Calculated properties

AlMoPtTiW4 [Pm, #6] / EAM (force field) / bulk modulus 259 GPa
Hf5N6Nb [R32, #155], Ti_{Hf} defect (site 2 of 2), substituted fraction x = 1/20 / optB88-vdW / electronic density of states near the Fermi level (within about 0.4 eV) 0.297 states/eV per atom
CHf2 [R-3m, #166] / GGA-PBEsol / volume 16.0 Å³ per atom
Y5RhPd4 [P4/mmm], (101) surface, 6.8 Å film / r2SCAN meta-GGA / electronic density of states near the Fermi level (within about 0.2 eV) 0.633 states/eV per atom
Ag2S2SnTe2Zn [Fmm2, #42], Ne_{i}[0] defect, cell size N_atoms = 32 / HSE06 hybrid DFT / theoretical largest gap near E_F 0.212 eV / theoretical energy of the lowest unoccupied state relative to the highest occupied state 0.212 eV
Mg4RbSb3 [R-3m, #166], V_{Mg}[0] defect (3-fold site), 32-atom host supercell, chemical potentials taken from the elemental phases / r2SCAN meta-GGA / E_form 2.65 eV
Zr6FeAs2 [P-62m] / mBEEF / volume 19.0 Å³ per atom
RhNi2Pt2 [C2/m] / GGA-PBEsol (remark: doubtful: the average over energy may be far from the value at the Fermi level itself, and can even change the other way) / electronic density of states near the Fermi level (within about 0.4 eV) 1.582 states/eV per atom
Ba3Co2CuLa6 [P-31m, #162] / HSE06 hybrid DFT (remark: doubtful: the cell and its end members may not have kept one structure) / excess enthalpy over a mechanical mixture of P-3m1 BaLa2Co and P-3m1 BaLa2Cu -33.82 meV/atom
Au4Ba2Ga3Sb [C222, #21], Ca_{Ba} defect, substituted fraction x = 1/6 / vdW-DF-cx / electronic density of states near the Fermi level (within about 0.4 eV) 0.463 states/eV per atom
silver orthosilicate (Ag4SiO4) [P4_2/n, #86], (001)-oriented surface, film 7.0 angstroms in thickness / HSE06 hybrid DFT / E_vac − E_VBM 6.96 eV
Al3Ir2PdZr3 [P-62m, #189] / MACE-MPA-0 (machine-learned potential) / formation energy from the elements -0.87 eV atom⁻¹